First-principles data

## monoclinic hafnium oxide [P2$_{1}$/c], Br-for-O substitution (BrO), O site with 3 Hf ligands, mean bond length 2.08 Å, net spin moment 0 μB when the charge is +5 and 1 μB when it is +4
HISS results
remark: it has rearranged away from the named sites; a lower electronic state was found; one charge is never the lowest (negative U); an unsure charge correction; such values missed their lab check
vertical photoluminescence energy for electron capture at charge +5: 3.44 eV